First-principles data

formula, case, functional, remark, result
gas-phase reaction MgI2 + NH3 → MgI(NH2) + HI, -, PBE0-D3(BJ), not checked against measurements, reaction enthalpy at 298 K 142.0 kJ/mol; reaction entropy at 298 K and 1 bar 16 J/(mol K)
FE ZrO₂(111) (Pca2_1) between (111)-oriented nickel plates with no voltage across them, "6 cation planes thick, fcc Ni strained to fit the film, abrupt single-domain model, polarization counted from cubic fluorite, planes counted from the interface that the polarization points away from", r2SCAN+rVV10, not checked against measurements, mean cation Bader charge in cation plane 1 2.59 e; mean cation Bader charge in cation plane 2 2.68 e; mean cation Bader charge in cation plane 3 2.68 e; mean cation Bader charge in cation plane 4 2.68 e; mean cation Bader charge in cation plane 5 2.68 e; mean cation Bader charge in cation plane 6 2.52 e
amorphous In-Ga-Zn-O (In:Ga:Zn = 1:3:6), "interstitial H (charge 0; as H on metal; nearest metals Zn at 1.7 Å, In at 2.3 Å, Zn at 2.5 Å, Ga at 2.6 Å and Ga at 3.2 Å)", LAK on r2SCAN geometries, not checked against measurements; a learned potential made the glass; the structure isn't a minimum in HSE06; this form is never the stable one in HSE06, "standard deviation of the whole ESR pattern from In, Ga and H hyperfine splittings 23.2 mT; standard deviation of the whole ESR pattern from In, Ga and H hyperfine splittings (without the nucleus that adds most) 14.2 mT; participation ratio of the spin (as a share of a cell of about 150 atoms) 0.038"
aqueous [Al(C2O4)(OH)(H2O)3], "octahedral, singlet, ligand bound by 2 carboxyl O; ligand, in any protonation state: oxalate", ωB97M-V/SMD//B3LYP-D4 with no outer waters, -, lowest Wiberg bond order from Al to the ligand's carboxyl O 0.39; highest Wiberg bond order from Al to the ligand's carboxyl O 0.40; Wiberg bond order from Al to hydroxide 0.59; lowest Wiberg bond order from Al to water 0.32; highest Wiberg bond order from Al to water 0.33
reaction in water in which HO₂⁻ oxidizes the Si–Ge bond of Si(OSiH₃)₃-GeH₃ (a molecular model of SiGe underneath its native oxide), "3 further explicit waters, etchant at 1 mol/L, multistep oxidation", ωB97M-V/C-PCM//B3LYP-D4, "this method missed its lab check; no saddle was found, so a constrained structure stands in for it", "Gibbs energy of the first transition state relative to the separated reactants (Si-O forms, 25 °C) 33.8 kJ/mol"
the gas-phase dissociation TiCl(NH2) → TiCl + NH2, -, r2SCAN-D4//ωB97X-D3(BJ), not checked against measurements, bond dissociation energy at 0 K 3.93 eV
"H-covered Ge(110) surface, apart from the reacting sites", "reaction SiH3Cl(g) → SiH2Cl* + H* (dissociative adsorption) at two bonded surface atoms (bare Ge and bare Ge), 1.36 nm² cell", HSE06-D3(BJ)//r2SCAN+rVV10 with a ωB97M-V cluster correction, not checked against measurements, adsorption energy before reaction (negative if bound) -0.43 eV; reaction energy (from the separated reactants to the product) -1.78 eV
amorphous InGaZnO4, "O atom (bonded to 1 In, 1 Ga and 1 Zn; 3.51 Å from the defect) at an O vacancy (charge +2; the missing O was bonded to 2 In and 1 Ga; nearest metals In at 2.3 Å, In at 2.5 Å, Ga at 3.0 Å, In at 3.2 Å and Ga at 3.4 Å)", HSE06 on r2SCAN geometries, such values missed their lab check; a learned potential made the glass, quadrupole coupling C_Q of ¹⁷O 5.27 MHz
Rh(cod)Cp adsorbed on Rh(111) precovered with 10.2 H per nm², "1.57 nm² cell, cod: 1,5-cyclooctadiene", RPBE//rev-vdW-DF2, the same calculation in rev-vdW-DF2 missed its lab check on clean surfaces, formation energy (against Rh(cod)Cp(g)) 0.43 eV; change in adsorption energy from the clean surface (positive if weaker) 0.25 eV
CuO(acac)* on Cu(111), acac: acetylacetonate, r2SCAN+rVV10//rev-vdW-DF2, the same calculation in rev-vdW-DF2 missed its lab check, "formation energy (against Cu(s), CH4(g), H2O(g) and H2(g)) 5.96 eV"
Se + Sr system (two neutral atoms in free space), "lowest electronic state found, positive if the Sr end is positive", scalar-relativistic r2SCAN, -, dipole moment (1.3 Å apart) 0.99 D; dipole moment (1.4 Å apart) -0.14 D; dipole moment (1.5 Å apart) -0.18 D; dipole moment (1.6 Å apart) 0.95 D; dipole moment (1.8 Å apart) 3.97 D; dipole moment (2 Å apart) 6.57 D
an isolated pair of neutral Y and Ag atoms, lowest electronic state found, scalar-relativistic r2SCAN, -, highest occupied orbital energy (0.3 Å apart) -4.26 eV; highest occupied orbital energy (0.35 Å apart) -3.74 eV; highest occupied orbital energy (0.4 Å apart) -3.04 eV; highest occupied orbital energy (0.45 Å apart) -3.88 eV; highest occupied orbital energy (0.5 Å apart) -3.95 eV; highest occupied orbital energy (0.6 Å apart) -3.32 eV